{"formula": "Cu", "sg": "Fm-3m", "case": "ordered alloy with Ta on 1 of 16 Cu sites, neutral Cu15Ta cell of symmetry Im-3m", "xc": "DFT-r2SCAN", "remark": "good to about 1 Å³", "volume change per Ta atom (from the pure host) [Å³]": 7.8}